Simulation summary

[HSE06] trivalent Ge center back-bonded to two Ge atoms and one O atom near the Ge(001)/HfO2 interface, 0.4 Å into the Ge from interface 2, the lower (001) face of Ge against HfO2, total charge -1, reaction: Ge-H + H in a bond of the channel → bare Ge + H2 (remark: one path at one site in one model; the bonds that change differ from those named; may include a change elsewhere in the stack; the reactants have a lower arrangement; not checked against measurements): energy of the initial state relative to the neutral dangling bond alone, H2 in the gas and an electron at the conduction edge of Ge = 0.42 eV